Calculated properties

r²SCAN predicts that Al2 Sc1 Zr9 (P4/mmm) has an elastic constant (C11) of 135 GPa, an elastic constant (C12) of 74.0 GPa, an elastic constant (C13) of 71.8 GPa, an elastic constant (C33) of 137 GPa, an elastic constant (C44) of 62.0 GPa and an elastic constant (C66) of 62.3 GPa. r²SCAN predicts that anti-CdI2-type dititanium monoxide (P-3m1) has an elastic constant (C11) of 366 GPa, an elastic constant (C12) of 98.8 GPa, an elastic constant (C13) of 119 GPa, an elastic constant (C33) of 378 GPa, an elastic constant (C44) of 120 GPa and an elastic constant (C14) of -41.2 GPa.